DFT results

a-In–Ga–Zn–O with cation ratio In:Ga:Zn = 2:3:1, O atom (bonded to 1 In, 2 Ga and 1 Zn at 1.88 to 2.27 Å), quenched structure 8, no defects; HSE06 on r2SCAN geometries (remark: such values missed their lab check; a learned potential made the glass); C_Q(¹⁷O) 4.33 MHz
a-In–Ga–Zn–O with cation ratio In:Ga:Zn = 5:1:3, O atom (bonded to 2 In and 2 Zn; 3.37 Å from the defect) at interstitial H (charge +1; as a hydroxyl; nearest metals Zn at 2.4 Å, Zn at 2.5 Å, Zn at 2.5 Å, In at 2.6 Å and In at 2.7 Å); LAK on r2SCAN geometries (remark: such values missed their lab check; a learned potential made the glass; the structure isn't a minimum in HSE06; includes a lasting rearrangement of the glass; the sign means little, as η is near 1); C_Q(¹⁷O) -1.92 MHz
a-In–Ga–Zn–O with cation ratio In:Ga:Zn = 10:1:1, O atom (bonded to 4 In; 3.46 Å from the defect) at an O vacancy (charge +2; the missing O was bonded to 2 In and 1 Zn; nearest metals Zn at 1.9 Å, In at 2.2 Å, In at 2.3 Å, In at 3.2 Å and In at 3.5 Å); r2SCAN meta-GGA (remark: such values missed their lab check; a learned potential made the glass); C_Q(¹⁷O) 1.71 MHz; quadrupolar asymmetry parameter η_Q 0.45
In-Ga-O in the amorphous phase (In:Ga at. ratio 1:1), O atom (bonded to 1 In and 2 Ga; 3.51 Å from the defect) at interstitial H (charge +1; as a hydroxyl; nearest metals In at 2.7 Å, In at 2.7 Å, In at 2.8 Å, Ga at 3.0 Å and Ga at 3.4 Å); r2SCAN meta-GGA (remark: such values missed their lab check; a learned potential made the glass; the sign means little, as η is near 1); C_Q(¹⁷O) 4.25 MHz; quadrupolar asymmetry parameter η_Q 0.98
In-Ga-O in the amorphous phase (In:Ga at. ratio 1:2), O atom (bonded to 2 In and 1 Ga; 2.67 Å from the defect) at interstitial H (charge -1; as a hydroxyl; nearest metals Ga at 2.5 Å, In at 2.6 Å, Ga at 2.8 Å, In at 2.9 Å and Ga at 2.9 Å); LAK on r2SCAN geometries (remark: such values missed their lab check; a learned potential made the glass; metals trap two of the electrons, and in HSE06 such forms are almost never as stable as charge +1; includes a lasting rearrangement of the glass); C_Q(¹⁷O) 4.53 MHz
amorphous Ga-Zn oxide (Ga:Zn = 1:2), O atom (bonded to 1 Ga and 3 Zn at 1.97 to 2.00 Å), defect-free, quenched sample 6; HSE06 on r2SCAN geometries (remark: such values missed their lab check; a learned potential made the glass); C_Q(¹⁷O) -2.03 MHz
amorphous In-Zn oxide (In:Zn = 5:1), O atom (bonded to 4 In at 2.10 to 2.46 Å), defect-free, quenched sample 6; r2SCAN meta-GGA (remark: such values missed their lab check; a learned potential made the glass); C_Q(¹⁷O) 4.00 MHz; quadrupolar asymmetry parameter η_Q 0.59
amorphous In-Ga-Zn oxide (In:Ga:Zn = 2:1:1), O atom (bonded to 1 In, 1 Ga and 2 Zn; 3.26 Å from the defect) at an O vacancy with one H 2.6 Å away (charge -1; as H on metal; the missing O was bonded to 2 In and 2 Zn; the metals nearest to the vacant site are Zn at 1.6 Å, In at 1.9 Å, In at 2.1 Å, Zn at 2.5 Å and Zn at 3.5 Å); r2SCAN meta-GGA (remark: such values missed their lab check; a learned potential made the glass; metals trap two of the electrons, and in HSE06 such forms are almost never as stable as charge +1); C_Q(¹⁷O) -1.42 MHz; quadrupolar asymmetry parameter η_Q 0.41
In-Zn-O in the amorphous phase (In:Zn at. ratio 1:5), O atom (bonded to 1 In and 3 Zn at 1.96 to 2.22 Å), quenched structure 6, no defects; HSE06 on r2SCAN geometries (remark: such values missed their lab check; a learned potential made the glass); C_Q(¹⁷O) 2.79 MHz
In-Ga-O in the amorphous phase (In:Ga at. ratio 2:1), O atom (bonded to 2 In and 1 Ga; to 3 In and 1 Ga without the defect; 3.06 Å from the defect) at an O vacancy with one H 2.6 Å away (charge -1; as H on metal; the missing O was bonded to 2 In and 1 Ga; the metals nearest to the vacant site are In at 1.4 Å, In at 1.9 Å, Ga at 2.2 Å, In at 3.4 Å and In at 3.4 Å); LAK on r2SCAN geometries (remark: such values missed their lab check; a learned potential made the glass; metals trap two of the electrons, and in HSE06 such forms are almost never as stable as charge +1; the sign means little, as η is near 1); C_Q(¹⁷O) 4.40 MHz
a-In–Ga–Zn–O with cation ratio In:Ga:Zn = 1:1:4, O atom (bonded to 1 In, 1 Ga and 1 Zn; to 1 In, 1 Ga and 2 Zn without the defect; 3.19 Å from the defect) at an O vacancy with one H 3.0 Å away (charge -1; as H on metal; the missing O was bonded to 1 In and 2 Zn; the metals nearest to the vacant site are In at 1.5 Å, Zn at 1.7 Å, Zn at 2.6 Å, Ga at 3.1 Å and Zn at 3.1 Å); r2SCAN meta-GGA (remark: such values missed their lab check; a learned potential made the glass; metals trap two of the electrons, and in HSE06 such forms are almost never as stable as charge +1); C_Q(¹⁷O) 3.56 MHz; quadrupolar asymmetry parameter η_Q 0.84
a-In–Ga–Zn–O with cation ratio In:Ga:Zn = 1:4:1, O atom (bonded to 3 Ga; 1.98 Å from the defect) at interstitial H (charge +1; as a hydroxyl; nearest metals Zn at 2.4 Å, Ga at 2.6 Å, In at 2.7 Å, Ga at 2.9 Å and Ga at 3.3 Å); LAK on r2SCAN geometries (remark: such values missed their lab check; a learned potential made the glass); C_Q(¹⁷O) 4.48 MHz
amorphous InGaZnO4, O atom (neighbours Ga at 1.85 Å (which has 3 O), Zn at 1.87 Å (4 O), In at 2.05 Å (5 O); 3.52 Å from the defect) at an O vacancy holding one H (charge -1; as H on metal; the missing O was bonded to 1 In, 2 Ga and 1 Zn; nearest metals Zn at 1.9 Å, Ga at 1.9 Å, In at 2.5 Å, Ga at 2.9 Å and Ga at 3.1 Å); LAK on r2SCAN geometries (remark: such values missed their lab check; a learned potential made the glass; it may ionize in a larger cell; metals trap two of the electrons, and in HSE06 such forms are almost never as stable as charge +1; includes a lasting rearrangement of the glass; the sign means little, as η is near 1); C_Q(¹⁷O) 4.13 MHz; quadrupolar asymmetry parameter η_Q 0.90
amorphous In-Ga-Zn oxide (In:Ga:Zn = 3:2:1), O atom (bonded to 2 In and 2 Ga; 3.71 Å from the defect) at an O vacancy holding two H (charge 0; as two H on metals; the missing O was bonded to 2 In and 1 Ga; nearest metals Ga at 2.0 Å, In at 2.0 Å, In at 2.2 Å, Ga at 3.2 Å and Ga at 3.4 Å); HSE06 on r2SCAN geometries (remark: such values missed their lab check; a learned potential made the glass); C_Q(¹⁷O) -2.12 MHz
a-In–Ga–Zn–O with cation ratio In:Ga:Zn = 1:3:2, O atom (neighbours Ga at 1.87 Å (which has 4 O), Zn at 1.89 Å (3 O), In at 2.08 Å (5 O); 3.74 Å from the defect) at an O vacancy holding one H (charge -1; as H on metal; the missing O was bonded to 2 In, 1 Ga and 1 Zn; nearest metals Ga at 2.1 Å, In at 2.2 Å, Zn at 2.2 Å, In at 2.4 Å and Zn at 3.2 Å); r2SCAN meta-GGA (remark: such values missed their lab check; a learned potential made the glass; it may ionize in a larger cell; metals trap two of the electrons, and in HSE06 such forms are almost never as stable as charge +1); C_Q(¹⁷O) 4.94 MHz; quadrupolar asymmetry parameter η_Q 0.08
amorphous In-Ga-Zn oxide (In:Ga:Zn = 2:1:2), O atom (bonded to 2 In and 1 Zn; 3.71 Å from the defect) at two interstitial H from a split H2 (charge 0; as one H on metal and a hydroxyl; the metals nearest to either H are Zn at 1.6 Å, In at 2.7 Å, In at 2.8 Å, Zn at 2.8 Å and In at 3.1 Å); HSE06 on r2SCAN geometries (remark: such values missed their lab check; a learned potential made the glass; the sign means little, as η is near 1); C_Q(¹⁷O) -5.04 MHz
Ga-Zn-O in the amorphous phase (Ga:Zn at. ratio 1:1), O atom (bonded to 2 Ga and 2 Zn; 3.33 Å from the defect) at interstitial H (charge +1; as a hydroxyl; nearest metals Ga at 2.4 Å, Zn at 2.7 Å, Ga at 2.8 Å, Zn at 2.8 Å and Ga at 3.4 Å); r2SCAN meta-GGA (remark: such values missed their lab check; a learned potential made the glass); C_Q(¹⁷O) 1.97 MHz; quadrupolar asymmetry parameter η_Q 0.21
non-crystalline Ga2O3, O atom (bonded to 3 Ga; 2.56 Å from the defect) at an O vacancy holding one H (charge +1; as H on metal; the missing O was bonded to 3 Ga; nearest metals Ga at 1.9 Å, Ga at 2.0 Å, Ga at 2.4 Å, Ga at 2.8 Å and Ga at 3.6 Å); HSE06 on r2SCAN geometries (remark: such values missed their lab check; a learned potential made the glass); C_Q(¹⁷O) 6.64 MHz
amorphous In-Ga-Zn oxide (In:Ga:Zn = 5:1:6), O atom (bonded to 2 In and 1 Zn; 2.97 Å from the defect) at an O vacancy (charge +2; the missing O was bonded to 2 In and 2 Zn; nearest metals Zn at 2.1 Å, In at 2.2 Å, In at 2.3 Å, Zn at 2.4 Å and Zn at 3.2 Å); r2SCAN meta-GGA (remark: such values missed their lab check; a learned potential made the glass); C_Q(¹⁷O) 4.78 MHz; quadrupolar asymmetry parameter η_Q 0.40
In-Zn-O in the amorphous phase (In:Zn at. ratio 1:1), O atom (bonded to 1 In and 3 Zn; 3.87 Å from the defect) at an O vacancy holding one H (charge -1; as H on metal; the missing O was bonded to 1 In and 3 Zn; nearest metals Zn at 2.2 Å, Zn at 2.2 Å, Zn at 2.2 Å, In at 2.3 Å and Zn at 2.7 Å); r2SCAN meta-GGA (remark: such values missed their lab check; a learned potential made the glass; it may ionize in a larger cell; metals trap two of the electrons, and in HSE06 such forms are almost never as stable as charge +1); C_Q(¹⁷O) 1.85 MHz; quadrupolar asymmetry parameter η_Q 0.38
In-Zn-O in the amorphous phase (In:Zn at. ratio 2:1), O atom (bonded to 2 In and 1 Zn at 1.98 to 2.24 Å), quenched structure 3, no defects; r2SCAN meta-GGA (remark: such values missed their lab check; a learned potential made the glass); C_Q(¹⁷O) 2.93 MHz; quadrupolar asymmetry parameter η_Q 0.82
a-In–Ga–Zn–O with cation ratio In:Ga:Zn = 2:1:3, O atom (bonded to 4 Zn; 2.93 Å from the defect) at an O vacancy holding one H (charge +1; as H on metal; the missing O was bonded to 2 In and 2 Zn; nearest metals Zn at 1.8 Å, In at 2.0 Å, In at 2.5 Å, Zn at 2.7 Å and In at 3.5 Å); LAK on r2SCAN geometries (remark: such values missed their lab check; a learned potential made the glass); C_Q(¹⁷O) 1.13 MHz
In-Ga-O in the amorphous phase (In:Ga at. ratio 1:5), O atom (neighbours Ga at 1.86 Å (which has 4 O), Ga at 1.91 Å (4 O), Ga at 1.94 Å (4 O); 2.72 Å from the defect) at an O vacancy with one H 3.0 Å away (charge -1; as H on metal; the missing O was bonded to 3 Ga; the metals nearest to the vacant site are Ga at 1.4 Å, Ga at 1.7 Å, Ga at 2.2 Å, Ga at 3.5 Å and Ga at 3.5 Å); LAK on r2SCAN geometries (remark: such values missed their lab check; a learned potential made the glass; metals trap two of the electrons, and in HSE06 such forms are almost never as stable as charge +1; includes a lasting rearrangement of the glass); C_Q(¹⁷O) 6.23 MHz; quadrupolar asymmetry parameter η_Q 0.21
a-In–Ga–Zn–O with cation ratio In:Ga:Zn = 1:3:6, O atom (bonded to 2 Ga and 2 Zn; to 1 Ga and 2 Zn without the defect; 2.69 Å from the defect) at an O vacancy (charge +2; the missing O was bonded to 1 Ga and 3 Zn; nearest metals Zn at 2.0 Å, Zn at 2.0 Å, Ga at 2.2 Å, Zn at 2.8 Å and Ga at 3.0 Å); r2SCAN meta-GGA (remark: such values missed their lab check; a learned potential made the glass; includes a lasting rearrangement of the glass); C_Q(¹⁷O) 2.37 MHz; quadrupolar asymmetry parameter η_Q 0.85